{"compound": "CaLaFeWO6", "space_group": "P21", "method": "r2SCAN+U", "total magnetic moment per atom [μ_B/atom]": 0.00}